Computed values

Task: estimate the PW91 result for PtNiSi₂ [Pmn2₁, #31].
Answer: density of states within about 0.4 eV of the Fermi level 0.295 states/eV per atom

Task: estimate the PBE+D3(BJ) result for a two-dimensional crystal of ZrSnS₄ [P2/m, #10] (3-layer-thick film).
Answer: mean distance to the nearest neighbour 2.556 Å, height between the outermost atoms 14.53 Å and mean spacing of the layers 5.789 Å

Q: What does DFT-PBEsol give for the (010) face of Ta₂O₅ [Pmmn, #59] (13.0-Å-thick slab)?
A: The surface energy is 0.74 J/m².

Q: What does WC+SOC give for Au [I4/mmm, #139]?
A: The density of states within about 0.2 eV of the Fermi level is 0.299 states/eV per atom and the mean Fermi velocity is 13.07 10⁵ m/s.